Simulation summary

## methylated amorphous SiO₂ with 2.8 Si-CH₃/nm² and 1.4 OH/nm² (model of SiOCH), tetrakis(dimethylamido)hafnium adsorbed on a full inhibitor layer of bis(dimethylamino)dimethylsilane (bound by SiMe2(NMe2)2 + H* → SiC4H12N* + C2H7N; 0.7 per nm²), cell footprint 1.45 nm², gas pressure set to 10 Pa
transition-state theory on ωB97M-V//r2SCAN+rVV10 results
remark: not checked against measurements; one patch of a glass that a learned potential made; the slab may have a lower form; with estimated vibrations
log10 of the equilibrium fractional coverage by the intact molecule, ignoring reactions (250 °C): -7.2